Simulation summary

## K2NiF5 [P4/mmm], double counting: following, kelvin: 600
PBEsol+DMFT at 600 K with no U on the anions results
spectral weight on magnetic ions normalised to the total at the poorer edge of the DMFT energy gap, assigned 0 if there is no gap or a broad band sets it: 0.0 %

## Zr$_2$SnSb$_3$ (zirconium tin antimonide) [#11]
r²SCAN results
computed band gap: 0.00 eV